First-principles data

1. Cl-Si(100) surface (2×1, 1 Cl on each dimer atom), etch step (*Si)2(*SiCl)SiCl + HCl(g) → (*Si)2SiCl2 + *SiHCl (HCl breaking the Si-Si dimer bond; biaxially strained by +2%), 1.23 nm² cell: r²SCAN+rVV10 change in the cell's outward dipole (at the transition state, from the surface before the step) -0.13 e Å, Hirshfeld charge of the reacting Cl atom (at the transition state) -0.19 e, Hirshfeld charge of the reacting H atom (at the transition state) -0.04 e, change in the cell's outward dipole (with the products adsorbed, from the surface before the step) 0.01 e Å
2. hydroxylated α-cristobalite SiO2(101) (4.9 OH/nm², single silanols), etch step (*O)3Si(OH) + H2O(g) + NH3(g) → (*O)2Si(OH)2 + *OH + NH3(g) (H2O breaking the Si-O back bond, with NH3 as the proton's relay), 1.63 nm² cell: r²SCAN+rVV10 change in the cell's outward dipole (after the step, with any gaseous product gone, from the surface before the step) -0.09 e Å